HfZrO4 [Pc], C on O's site next to Ti on Hf's site, polar orthorhombic phase, Hf and Zr in alternate (001) planes, charge -2, on the O site with 2 Hf at 2.12 to 2.24 Å and 2 Zr at 2.15 to 2.26 Å, atom: Zr with 6 O at 2.09 to 2.27 Å and 1 C at 2.16 Å, 2.2 Å from the defect by r2SCAN ΔSCF (remark: such values missed their lab check, which had only other elements) -> Zr 3d core-level shift relative to the perfect crystal -1.35 eV, Zr 3d BE shift due to initial-state effects, relative to the perfect lattice -0.96 eV, screening contribution to the Zr 3d binding-energy shift with respect to the pristine crystal -0.39 eV
bilayer of a-ZrO2 on top of a-Al2O3, Zr atom (bonded to 5 O at 2.09 to 2.22 Å and 1 Al at 3.03 Å; 2.0 Å from the defect's centre; 0.9 Å into the amorphous ZrO2 from the interface) at an O vacancy (charge -1; spin moment 1 μB; 0.1 Å into the amorphous Al2O3 from the interface) in a stack by HSE06 ΔSCF (remark: atoms' shifts narrowly missed their lab check; one small model of the interface; the mean of any spin-split line) -> Zr 3d core-level shift relative to the same atom in the defect-free structure -1.99 eV
orthorhombic Hf0.5Zr0.5O2(100)/amorphous SiO2 stack, Zr atom (bonded to 7 O at 2.10 to 2.35 Å; 3.8 Å from the defect's centre; 1.3 Å into the orthorhombic Hf0.5Zr0.5O2 from the interface) at an O vacancy with added N (charge +5; 1.4 Å into the amorphous SiO2 from the interface) in a stack by PBEsol ΔSCF on HSE06 geometries (remark: atoms' shifts narrowly missed their lab check; one small model of the interface; the alloy is an ordered stand-in; includes a wider rearrangement of the stack; atoms move off their sites; a final state kept from drawing electrons into an empty level) -> chemical shift of the Zr 3d line relative to its mean in defect-free orthorhombic Hf0.5Zr0.5O2 1.30 eV, initial-state part of the Zr 3d shift relative to the mean line inside the orthorhombic Hf0.5Zr0.5O2 without the defect 1.31 eV, final-state contribution to the Zr 3d core-level shift relative to the average line inside defect-free orthorhombic Hf0.5Zr0.5O2 -0.01 eV
TiN(111)/orthorhombic Hf0.5Zr0.5O2/TiN(111) stack, Zr atom (bonded to 4 O at 2.20 to 2.29 Å and 1 N at 2.27 Å; bonded to the added N; 2.4 Å into the orthorhombic Hf0.5Zr0.5O2 from the electrode's outer plane that the polarization points towards) at interstitial N (1.4 Å outside the electrode's outer plane that the polarization points towards) in a stack by LAK ΔSCF on r2SCAN geometries (remark: atoms' shifts narrowly missed their lab check; one small model of the interface; the stack's own moments are left out; without the defect, a final state screened by an electron from the metal, up to 1 eV under the poorly screened one) -> Zr 3d core-level shift relative to the same atom in the defect-free structure 0.37 eV
m-HfO2, S_{O}-Zr_{Hf} pair, charge +2, on the O site with 3 Hf at 2.04 to 2.14 Å, atom: Zr with 6 O at 2.03 to 2.28 Å and 1 S at 2.50 Å, part of the defect by r2SCAN ΔSCF (remark: such values missed their lab check, which had only other elements) -> Zr 3d binding energy minus that of zirconium substituting for hafnium in charge state 0 0.30 eV, Zr 3d initial-state CLS vs. Zr_Hf (q = 0) 0.50 eV, core-hole screening contribution to the Zr 3d binding-energy shift with respect to substitutional Zr_Hf with charge 0 -0.20 eV
bilayer of a-ZrO2 on top of a-SiO2, Zr atom (bonded to 7 O at 1.96 to 2.46 Å; 2.7 Å from the defect's centre; 0.9 Å into the amorphous ZrO2 from the interface) at an O vacancy (charge +2; 2.8 Å into the amorphous ZrO2 from the interface) in a stack by HSE06 ΔSCF (remark: atoms' shifts narrowly missed their lab check; one small model of the interface; includes a wider rearrangement of the stack; atoms move off their sites) -> core-level shift (CLS) of Zr 3d from its mean binding energy inside the pristine (defect-free) amorphous ZrO2 0.90 eV
bixbyite In2O3, Al_{In}-Zr_{In} pair, charge +1, on the In site with 6 O at 2.18 Å and the In site with 6 O at 2.13 to 2.23 Å, atom: Zr with 6 O at 2.07 to 2.21 Å, part of the defect by HSE06 ΔSCF on r2SCAN geometries (remark: such values missed their lab check, which had only other elements) -> Zr 3d binding energy minus that of zirconium substituting for indium in charge state +1 -0.02 eV
alpha-Al2O3, La_{Al}-Zr_{Al} pair, charge +1, atom: Zr with 6 O at 2.01 to 2.09 Å, part of the defect by HSE06 ΔSCF on r2SCAN geometries (remark: such values missed their lab check, which had only other elements) -> Zr 3d binding energy minus that of zirconium substituting for aluminum in charge state +1 -0.32 eV